First-principles data

compound & system & functional & remark & net charge on the attacked Hf by Bader partitioning [e] & atoms-in-molecules (AIM) net charge of the leaving oxygen [e] & partial charge (Bader) on the molecule's F [e] & Bader charge on the transferred H atom [e] \\
\hline
glassy La$_{2}$Hf$_{2}$O$_{7}$ & reaction Hf-O + HF → Hf-F + H-O of one molecule with one Hf-O bond, at one 2.3 Å bond picked as typical, with the attacked Hf bonded to 7 O, and the leaving O to 3 Hf and 2 La at angles of 80°, 93°, 99° and 159° to the bond, in the product & r²SCAN+rVV10 & a learned potential made the glass; other bonds change too; the molecule falls apart with no barrier; the attacked bond doesn't fully break & 2.64 & -1.37 & -0.80 & 0.62 \\